crystal & space group & case & method & min. optical phonon freq. at Γ (imag. as negative) [cm⁻¹] \\
\hline
ordered Mg$_{0.5}$Hg$_{0.5}$S & R3m & -1.6% uniaxial deformation along [11$\bar{2}$0] & PBE+D3 & 47.46 \\